Calculated properties

Crystal  Symmetry  Case  Method  Result
PtScLaSi2  I-4m2  -  LAK  calculated electronic band gap 0.0 eV
Sn4PdCo2  R-3m  under biaxial strain of +2.25% in the (0001) plane, other dimensions fixed  DFT (r2SCAN)  lowest optical phonon frequency at Γ (imaginary shown as negative) 83.21 cm-1
Ti2HfS5Se  P3m1  using the HfZr2S5Se cell parameters  r2SCAN+D3(BJ)  mean NN distance 2.516 Å; mean Ti-site bond distance (CN = 6) 2.510 Å
PbSn2In3Sb3  R3  -  hybrid DFT (HSE06)  bulk modulus B 34 GPa
Zn2Hg2CdSe5  R3m  ε_biax = +3.6% in the (0001) plane  HISS+SOC  calculated electronic band gap 1.0 eV
GaAlIn4P2As4  Cm  ε_biax = +1.5% in the (001) plane  PET-MAD-S 1.6+D3(BJ) (machine-learned potential)  cell volume per atom 26 Å³ per atom
AgYTe2  P-3m1  -  EV93  hole effective mass m_h* harmonically averaged over directions 0.259 mₑ
ZnCd3S2Te2  P3m1  P = 6 GPa  r2SCAN0  calculated electronic band gap 2.0 eV
Sr4SeTe3  Cmmm  -  mBJ  hole effective mass m_h* harmonically averaged over directions 0.472 mₑ
CaSrBr2  R-3m  -  DFT (LDA)  average DOS within approximately ±0.2 eV of the Fermi level 0.536 states/eV per atom; mean Fermi speed 3.763 10⁵ m/s; elastic stiffness c11 29.89 GPa; elastic stiffness c12 15.58 GPa; elastic stiffness c13 13.46 GPa; elastic stiffness c33 54.78 GPa
IrCuHf2  Fm-3m  -  hybrid DFT (HSE06)  calculated electronic band gap 0.0 eV
Pd3V  Pm-3m  -  DFT (PBEsol)  average DOS within approximately ±0.4 eV of the Fermi level 1.005 states/eV per atom; spin polarization near E_F 75.94 %; highest Gamma-point phonon wavenumber of the calculated cell 255.3 cm-1; largest atomic spin magnetic moment 1.321 Bohr magnetons